Computed values

| Formula | Case | Method | Remark | Arrhenius activation energy at 250 °C, relative to the adsorbed state [eV] | Common logarithm of the forward reaction rate coefficient (per second, from the adsorbed state) at 250 °C | log10(k_−1/s⁻¹) for the reverse step at 250 °C | log10 of the reaction probability at 250 °C |
|---|---|---|---|---|---|---|---|
| β-Si3N4(0001) with 6.0 OH and 6.0 NH per nm² | reaction O-H* + Ru(acac)2(CO)2 → O-Ru(acac)(CO)2* + Hacac (Ru(acac)2(CO)2 = bis(acetylacetonato)dicarbonylruthenium), 1.50 nm² cell, gas at 10 Pa | transition-state theory on rev-vdW-DF2//r2SCAN+rVV10 | this method missed its lab check on sticking probabilities; the saddle may be that of another motion; the slab has a lower form | 1.14 | 2.2 | 10.2 | -11.3 |
| amorphous SiO2 with 4.1 OH per nm² | reaction [C2H3O2]* + Hf(NMe2)4 → NMe2* + [C2H3O2]Hf(NMe2)3 (Hf(NMe2)4 = tetrakis(dimethylamido)hafnium) at a full inhibitor layer of acetic acid (bound by AcOH + OH* → C2H3O2* + H2O; 3.4 per nm²), 1.45 nm² cell, gas at 10 Pa | transition-state theory on HSE06-D3(BJ)//r2SCAN+rVV10 | not checked against measurements; from a constrained structure, not a true saddle; one patch of a glass that a learned potential made; the slab has a lower form; with estimated vibrations | 0.23 | 10.8 | 3.3 | -3.2 |